Simulation summary

Task: estimate the LAK + Boltzmann transport with a constant mean free path result for cubic Cd3In (Pm-3m, No. 221) (r²SCAN geometry) (remark: the same calculation in r2SCAN missed its lab check; the lattice has imaginary phonons at 295 K in one or more functionals).
Answer: effective carrier density derived from the magnitude of the averaged Hall coefficient at 295 K 31.8 ×10²² cm⁻³ and ratio of Hall mobility to mean free path (in nm) at 295 K 0.233 cm²/Vs

Q: What does r2SCAN+rVV10 give for the reaction C2H5O* + H2 → EtOH + H* at a full inhibitor layer of ethanol (bound by EtOH → C2H5O* + ½ H2; 6.7 per nm²) on clean W(110) (in-plane cell area 1.48 nm²) (remark: this method missed its lab check on layers' densities and losses)?
A: The reaction energy from the separated reactants to the adsorbed products is 0.06 eV, the overall energy change of reaction from isolated reactants to isolated products is 0.49 eV, the ΔE_rxn (separated reactants → separated products, surface annealed) is 0.35 eV and the desorption energy of the gaseous by-product is 0.43 eV.